Calculations on Ga1 In2 S3 Si1 (P-3m1) with HSE06+D3 yield a theoretical energy band gap of 1.6 eV.
Calculations on Mn1 Ni2 Sc1(1 1 1) surface (P4/mmm) with r2SCAN yield an E_surf of 1.5 J/m².
With r2SCAN, we obtain for Ag2 Bi1 Ca1 Li1 Sn1 (P-4m2) a width of the photon-energy interval showing hyperbolic behaviour of 0.00 eV, a CIELAB chroma of 21, a lightness index L* of 57, a redness (a*) of 16, a b* value of -14 and a lowest plasma energy ħω_p over all polarisations of 3.38 eV.
With perturbation theory (r²SCAN), we obtain for Sc4C3 (I-43d) a clamped-ion permittivity ε∞ used for AMSET transport calculations of 16.2.
Calculations on Zr2ZnIn3 (Cmmm) with phonons alone in r²SCAN, at 300 K yield an electron MFP at 300 K (r²SCAN, incl. SOC correction if any) of 9.1 nm and a r2SCAN electron-phonon resistivity at 300 K, SOC-corrected where applicable of 18.93 micro-ohm cm.
Calculations on Gd2Si3O9 (P63/mcm) with r2SCAN yield a mean atomic volume of 14 A^3/atom.
Calculations on B4 La1 W1(1 1 0) surface (Cmmm) with r2SCAN yield an E_surf of 2.1 J/m².
With r²SCAN+rVV10, we obtain for YAgTe2 (P-421m) (temperature: 300) a LTC in the direction of easiest heat flow at 300 K from the phonon Boltzmann equation at the r2SCAN level of 1.14 W m-1 K-1, an average lattice thermal conductivity κL at 300 K without isotope scattering (Boltzmann transport equation, r2SCAN) of 1.14 W m-1 K-1, a relative weight of four-phonon processes in the scattering of heat-conducting phonons at 300 K (r2SCAN Boltzmann transport) of 12.8 %, a phonon mean free path at which the normalized cumulative κL reaches 0.5 (BTE with r2SCAN, T = 300 K) of 21.6 nm, a lattice thermal conductivity κa at 300 K from r2SCAN BTE calculations of 1.14 W m-1 K-1 and a b-axis κl at T = 300 K obtained by solving the BTE with the r²SCAN functional of 1.14 W m-1 K-1.